Task: estimate the PBEsol ΔSCF on r2SCAN+rVV10 geometries result for a surface In atom (bonded to 2 P, and to F and N of the adsorbate; 0.5 Å below the adsorbate-free surface's top heavy atom) beside reacted NF3 (split into N (on In and P), 2 × F (on P) and F (on In)) on bare InP(110) (coverage 0.68 per nm²) (remark: its lab check passed, but had no case like this; other products may be lower).
Answer: ΔBE(In 3d5/2) vs. the substrate peak 0.10 eV

Q: What does r2SCAN on r2SCAN+rVV10 geometries give for intact adsorbed acetylacetone (enol) on clean (110)-oriented In$_{0.5}$Ga$_{0.5}$As surface (surface concentration Γ = 0.69 nm⁻²) (remark: the alloy is an ordered stand-in)?
A: The adsorption-induced vacuum level shift ΔE$_{vac}$ (relative to the surface without adsorbate) is -1.05 eV.

Task: estimate the r²SCAN result for Be migration by the vacancy mechanism in ScAl (Pm-3m) (on Al's site, paired with a vacancy of Al).
Answer: Bader atomic charge of beryllium in the transition-state configuration -1.09 e, Be magnetic moment at the saddle point 0 μB, transition-state relaxation volume 2.1 Å³, minimum Be-Sc distance at the transition state 2.82 Å and minimum Be-Al distance at the transition state 3.26 Å

Q: What does HSE06 ΔSCF on r2SCAN+rVV10 geometries give for a surface Zn atom (bonded to 4 O; 1.3 Å below the adsorbate-free surface's top heavy atom; one of 3 alike) beside intact adsorbed Hf(NMe2)4 on hydroxylated wurtzite ZnO(0001) with a bridging OH density of 5.6 × 10¹⁴ cm⁻² (surface concentration Γ = 0.92 nm⁻²) (remark: its lab check passed, but had no case like this; the slab has an unscreened polarization field; the slab's own field lowers the top's lines by roughly 0.2 eV against the substrate's; its calibration, in a metal, may not carry over; a bond of the surface opens; less sure, as electrons probably drifted into a level that the hole pulls down)?
A: The Zn 2p3/2 core-level binding energy (CLBE, from the surface's pre-adsorption vacuum level, aligned to one measured peak) is 1024.61 eV.

Q: What does LAK on r2SCAN geometries give for an O atom (bonded to 1 In, 1 Ga and 1 Zn; 2.04 Å from the defect) at interstitial H (charge +1; as a hydroxyl; nearest metals In at 2.5 Å, In at 2.6 Å, In at 2.8 Å, In at 2.9 Å and Ga at 3.1 Å) in In-Ga-Zn oxide (amorphous, 2:3:1 metal atomic ratio) (remark: such values missed their lab check; a learned potential made the glass)?
A: The ¹⁷O NMR quadrupolar coupling parameter C_Q is 2.69 MHz.

Q: What does r2SCAN+rVV10//rev-vdW-DF2 give for the surface reaction HCOOH* → HCOO* + H* over Rh(211) in the presence of 1.7 adsorbed acac groups per nm² (1.78 nm² cell, acac: acetylacetonate) (remark: the same calculation in rev-vdW-DF2 missed its lab check on clean surfaces' barriers; the slab's lower magnetic state isn't used; the clean surface's cell may differ in width)?
A: The coverage-induced shift of the transition-state energy from its clean-surface value, both relative to the gas phase is 0.04 eV.

Q: What does PBEsol ΔSCF on r2SCAN+rVV10 geometries give for a Si atom (bonded to 2 N and 2 C) of intact adsorbed SiMe2(NMe2)2 on clean (100)-oriented MgO surface (surface concentration Γ = 0.71 nm⁻²) (remark: its lab check passed, but had no case like this)?
A: The Si 2p3/2 core-level binding energy (CLBE, from the surface's pre-adsorption vacuum level, aligned to one measured peak) is 106.18 eV.

Q: What does HSE06 give for a Ti interstitial defect (Ti$_\text{i}$) in ordered AlSb$_{0.75}$As$_{0.25}$ (P-43m) (atomically ordered alloy)?
A: The r$_{min}$(Ti–Al), charge state q = +2 is 2.83 Å.

Task: estimate the r²SCAN result for one impact of a neutral 35 eV Ar atom on bare Ru(0001) surface (normally incident on a substrate at 0 K, aimed 0.1 Å off the outermost ruthenium atom, along a line 0.10 Å from top-layer ruthenium and 1.48 Å from ruthenium 2.0 Å beneath the top, when the projectile experiences its largest force) (remark: not checked against measurements; one trajectory, not a mean).
Answer: E$_{pot}$ − E$_{pot}$(slab at rest, projectile at ∞) 25.88 eV

Q: What does r2SCAN+rVV10 give for the band of the Si-H stretch of SiH bonded to three Mo (2 modes per cell) at the reacting site after the step Si2H6 → SiH3* + SiH3* on bare Mo(110) surface (A$_{cell}$ = 1.1 nm²) (remark: such values missed their lab check in r2SCAN+rVV10; the product may have lower forms)?
A: The mean harmonic wavenumber weighted by IR intensity is 2194 cm^-1, the anharmonicity-corrected wavenumber (Morse model) is 2112 cm^-1 and the harmonic frequency of the deuterated isotopologue (D replacing H) is 1580 cm^-1.

Task: estimate the HSE06 on r2SCAN geometries result for 30° Shockley partial dislocation with an B interstitial in C (Fd-3m) (Burgers vector 1/6⟨112⟩, line along ⟨110⟩, glide plane (111), core structure: glide set, with its core atoms paired along the line, one defect per 10.1 Å of line) (remark: the same calculation in r2SCAN missed its lab check in Si; the core shifts or is rebuilt, so it depends on the defects' spacing).
Answer: defect–dislocation binding energy at midgap E$_F$, q = 0 at the core and q = -1 in the bulk, positive for attraction 5.67 eV, segregation energy to the dislocation for charge state +1, sign chosen so that positive means attraction 6.40 eV, segregation energy to the dislocation for charge state 0, sign chosen so that positive means attraction 5.82 eV and segregation energy to the dislocation for charge state -1, sign chosen so that positive means attraction 5.52 eV

Task: estimate the RPBE on r2SCAN geometries result for an Ir dopant on a C site (Ir$_\text{C}$) in HfC (Fm-3m) (remark: not checked against measurements).
Answer: solution energy of Ir relative to bulk Ir and diamond 5.27 eV

Q: What does DD-PBE0 on HSE06 geometries give for the complex formed by a Cl dopant on an O site and a Zr dopant on an Al site (Cl$_\text{O}$–Zr$_\text{Al}$) in alpha-Al$_2$O$_3$ (charge +1, spin 1/2, about C1 symmetry, nucleus: O with 3 Al at 1.83 to 1.95 Å and 1 Zr at 2.09 Å, 2.09 Å from the atom with the most spin)?
A: The a$_{iso}$(¹⁷O) is -5.16 MHz, the ¹⁷O anisotropic HFCC A$_{aniso}$ (A∥ = A$_{iso}$ + 2A_aniso) is -5.61 MHz, the electric quadrupole interaction constant eQV_zz/h of O-17 is -2.59 MHz and the N↑ − N↓ in the atom's Voronoi cell is 0.059 electrons.

Task: estimate the r2SCAN+rVV10 result for the etch step (*Ge)2GeBr2 → the surface without it + GeBr2(g) (GeBr2 leaving; once the site has reacted with 1 Br2) on (100) germanium with a 2×1 dimer reconstruction and every dimer atom singly Br-terminated (1.28 nm² slab model) (remark: includes the strain of a crowded layer; one ligand starts as a bridge to another atom; other bonds change too; so low a frequency is only rough).
Answer: lower limit for the imaginary reaction-coordinate frequency of the activated complex 13 cm^-1

Q: What does HSE06 give for interstitial Si near the interface of HfO2/SiO2 on Si(001) (2.2 Å into the amorphous SiO2 from interface 2, the first interface of SiO2 with HfO2, bonded to 4 O at charge +2, bonded to 2 O at charge 0) (remark: one site in one model; includes a wider rearrangement of the stack; the defect moves or rebonds away from this site; not converged with the cell's size; its depth differs with its charge; this method missed its lab check; includes rebonding)?
A: The ΔQ (+2/0) is 32.6 amu^½ Å.

Q: What does rev-vdW-DF2 give for an ordered monolayer of the aminosilane C15H35NSi (O-H* + R-SiMe2(NMe2) → O-SiMe2R* + HNMe2, R = undecyl) on OH-saturated 4H-SiC(0001), each outermost Si carrying one OH (areal density 2.44 nm⁻², 1-molecule supercell) (remark: this kind of calculation missed its lab check; on the hexagonally stacked one of this polytype's two terraces; such tilts were far too large)?
A: The chain tilt θ$_t$ away from the perpendicular to the surface is 61 deg.

Task: estimate the optB86b-vdW on r2SCAN geometries result for a Zn dopant on a N site (Zn$_\text{N}$) in Nb$_4$N$_3$ (I4/mmm) (most stable of the symmetry-inequivalent sites, chemical-potential limits from the pure elements or the onset of spontaneous vacancies, other compounds neglected) (remark: not checked against measurements).
Answer: Zn impurity formation energy in the Nb-rich limit, referenced to bulk Zn 3.73 eV and Zn impurity formation energy in the N-rich limit, referenced to bulk Zn 6.41 eV

Q: What does r2SCAN on r2SCAN+rVV10 geometries give for a Ta atom (in C12H29N3Ta; bonded to 3 N, and to 2 O of the surface) of the adsorbed product of the step O-H* + Ta(NtBu)(NEt2)3 → O-Ta(NtBu)(NEt2)2* + HNEt2 on non-crystalline InGaZnO$_4$ carrying 6.9 OH per nm² of surface (surface concentration Γ = 0.86 nm⁻²) (remark: one small patch, and a learned potential made the glass; the surface is metastable, as it has a lower form; the product may have lower forms)?
A: The net Bader charge of the tantalum atom in the ground state is 2.52 e, the q$_{Bader}$(Ta) with the core hole (hole charge included) is 2.33 e and the screening electrons gained by the adsorbate with the core hole (Bader count, which overstates charge transfer) is 0.35.

Q: What does transition-state theory on HSE06-D3(BJ)//r2SCAN+rVV10 give for the etch step (*N)SiF3 + HF(g) + NH3(g) → *NH + NH3(g) + SiF4(g) (HF breaking the last Si-N back bond, with NH3 as the proton's relay; once the site has reacted with 2 HF) on amorphous Si3N4 with 4.3 NH2 and 4.3 NH per nm² (at the Si that starts bonded to F at 1.58, F at 1.58, F at 1.58 and N at 1.67 Å, whose 1.67 Å bond breaks, 1.16 nm² cell) (remark: r2SCAN+rVV10 missed its lab check on barriers; its edge-sharing tetrahedra may be unusually reactive; one patch of a glass that a learned potential made; one site of one small amorphous model; the products lie above the transition state; the surface is metastable, as it has a lower form)?
A: The log10 of the barrier-crossing rate constant in s⁻¹, from an intermediate, at 25 °C is 2.5, the log10 of the barrier-crossing rate constant in s⁻¹, from an intermediate, at 250 °C is 7.0 and the log10 of the barrier-crossing rate constant in s⁻¹, from an intermediate, at 600 °C is 9.4.

Q: What does RPBE on rescaled r2SCAN geometries give for the bound vacancy–argon pair in Ti (P6$_3$/mmc) (12 Ti neighboring Ar, counting the cost of forming the vacancy, relative to gas-phase Ar) (remark: not checked against measurements)?
A: The E$_{sol}$ (no ZPE) is 5.90 eV and the ZPE-corrected solution energy (ZPE from r2SCAN) is 5.92 eV.

Task: estimate the TASK on r2SCAN geometries result for InN (P63mc) with Se on 1.39% of the N sites (4.5×10²⁰ cm⁻³) (periodic array of neutral dopants, at the undoped r2SCAN lattice, no spin-orbit coupling) (remark: not checked against measurements).
Answer: Fermi energy measured from the bottom of the conduction band 1.170 eV

Task: estimate the PBEsol ΔSCF on r2SCAN+rVV10 geometries result for a surface Si atom (bonded to O and 2 Ge, and to F of the adsorbate; 0.7 Å below the adsorbate-free surface's top heavy atom) beside reacted SF6 (split into F4S (with no bond to the surface) and 2 × F (on Si)) on Si0.5Ge0.5(100), with OH on each dimer's Si and H on its Ge, on alternate sides of the row (coverage 0.82 per nm²) (remark: its lab check passed, but had no case like this; one random arrangement of the alloy; other products may be lower).
Answer: Si 2p3/2 core-level binding energy (CLBE, from the surface's pre-adsorption vacuum level, aligned to one measured peak) 105.65 eV and ΔBE(Si 2p3/2) vs. the substrate peak 1.89 eV

Q: What does r2SCAN on HSE06 geometries give for the complex formed by an Al dopant on a Zr site and a N dopant on an O site (Al$_\text{Zr}$–N$_\text{O}$) in monoclinic ZrO$_2$ (charge -1, spin 1/2, on the O site with 3 Zr at a mean 2.09 Å, about C1 symmetry, nucleus: Al with 5 O at 1.86 to 2.10 Å and 1 N at 2.00 Å, part of the defect, 2.0 Å from the atom with the most spin) (remark: this charge is never the stable one)?
A: The ²⁷Al C$_Q$ is 4.04 MHz and the N↑ − N↓ in the atom's Voronoi cell is -0.005 electrons.

Task: estimate the TASK on r2SCAN geometries result for rutile GeO2 (P42/mnm) with W on 4.17% of the Ge sites (1.5×10²¹ cm⁻³) (periodic array of neutral dopants, at the undoped r2SCAN lattice, site symmetry mmm, no spin-orbit coupling) (remark: not checked against measurements; another form is close in energy, and other methods may prefer it).
Answer: band center of the majority-spin W d impurity band in the conduction band relative to E$_{VBM}$ 3.92 eV, bottom of the majority-spin W d level in the conduction band, above the valence band edge 3.88 eV, top of the majority-spin W d level in the conduction band above the valence band edge 3.95 eV, occupancy of the W d level in the conduction band, majority spin 0.0 % and W weight of the majority-spin W d level in the conduction band 75 %